We ran DFT-PBEsol on the (11-20) surface of BaMg2Au (space group R3m) (7.2 Å film) and found that its work function is 2.6 eV.
When the (10-11) surface plane of Ca-Ga-Al compound Ca4Ga2Al (space group R-3m) (4.4 Å film) is calculated with DFT (r2SCAN), the work function is 2.2 eV.
We ran DFT (LDA) on the (100) surface plane of V-Mo compound V5Mo2 (space group C2/m) (4.5 Å film) and found that its work function is 4.0 eV.
We ran DFT-PBEsol on the (010) surface plane of V-Cr compound VCr (space group Cmmm) (4.1 Å film) and found that its work function is 4.9 eV.